DFT results

We ran RPBE on an unbroken Al-O bond near the Al2O3-on-4H-SiC(0001) interface (1.3 Å into the amorphous Al2O3 from interface 1, the Si face, (0001), of 4H-SiC against Al2O3, total charge 0, reaction: Al-O + H2O → Al-OH + H-O) (remark: one path at one site in one model; an end point may not be fully relaxed; r2SCAN's zero-point terms may not suit the hybrids; not checked against measurements) and found that its transition-state energy relative to the isolated neutral site and gas-phase H2O is 1.74 eV.